Simulation summary

At the r2SCAN+rVV10 level, a disordered solid solution of In0.896Ga0.104Se in R3m shows a mean separation between nearest-neighbor indium atoms of 2.78 Å, an average first-neighbour In–Ga interatomic distance of 2.63 Å, an average first-neighbour In–Se interatomic distance of 2.64 Å and an average first-neighbour Ga–Se interatomic distance of 2.47 Å.
At the r2SCAN level, the ZnSr2TeO6(001) surface in C2/m (outermost layer a half-occupied layer of Zn, subsurface O, from the bulk band edges) shows an electron affinity (EA) of 2.92 eV.
According to r2SCAN, the Heusler MnNi2Sb(110) surface in Fm-3m (outermost layer MnNi2Sb, subsurface MnNi2Sb) has a magnetic moment within the atomic spheres of the uppermost Mn atoms of 4.12 μB.
Experiment gives NaCl (rock salt, Fm-3m) an electron affinity of 0.5 eV (single crystal, from lowering of Na work function at Na colloids in NaCl, photoconductivity versus photoemission threshold). According to r2SCAN, the NaCl(110) surface (outermost layer NaCl, subsurface NaCl, from the bulk band edges) has an electron affinity (EA) of 1.07 eV.